Simulation summary

r²SCAN run on Ta3Co4Be8 (Fm-3m) finished: D_calc = 9.08 g/cm^3, crystal binding energy relative to isolated atoms = 5.15 eV atom⁻¹, total DOS at the Fermi energy = 0.48 per eV per atom
r²SCAN run on ReCo₃Al₄ (R-3m) finished: D_calc = 8.07 g/cm^3, decomposition energy (negative if stable) = 138 meV/atom, crystal binding energy relative to isolated atoms = 4.87 eV atom⁻¹, total DOS at the Fermi energy = 0.43 per eV per atom